First-principles data

Calculations on AgLi$_{2}$Sc [Fm-3m, cubic] with LDA yield a density of electronic states g(E) within roughly 0.2 eV on either side of the Fermi level of 1.335 states/eV per atom, an average Fermi velocity of 2.523 10⁵ m/s, an elastic stiffness coefficient c$_{11}$ of 54.87 GPa, an elastic stiffness coefficient c$_{12}$ of 66.34 GPa and an elastic stiffness coefficient c$_{44}$ of 22.76 GPa.

With r2SCAN, we obtain for O$_{4}$Rb$_{3}$Rh [I4/mmm, tetragonal] a volume of 19.6 Å^3/atom.

With optB86b-vdW, we obtain for O$_{3}$PdSr [P6$_{3}$/mmc, hexagonal] (remark: doubtful: it includes the strain energy of another functional's geometry) an enthalpy of formation of -1.62 eV/atom.

With mBJ, we obtain for ordered Mg$_{0.25}$Cd$_{0.25}$Zn$_{0.25}$Hg$_{0.25}$Te [Pmm2, orthorhombic] ([010] axis strained by +2%, remaining dimensions unchanged) a conduction-band effective mass of 0.15 mₑ.

With PBEsol, we obtain for CdLi$_{2}$Te$_{2}$ [P2$_{1}$/m, monoclinic] (P = 0.5 GPa) a volume of 25.4 Å^3/atom.

Calculations on ordered Mg$_{0.5}$Cd$_{0.5}$S [Cm, monoclinic] with r2SCAN0 yield a calculated minimum direct band gap of 4.143 eV.

Calculations on LaPtGaN [P4/nmm] (-1.2% uniaxial strain along [100]) with r2SCAN yield a density of electronic states g(E) within roughly 0.2 eV on either side of the Fermi level of 0.301 states/eV per atom, a strain energy of 0.832 meV per atom and a σ (uniaxial, tension positive) of -1.116 GPa.

Calculations on HgIrTe$_{4}$ [P2/m, monoclinic] with HSE06 yield a calculated E$_{gap}$ of 0.00 eV.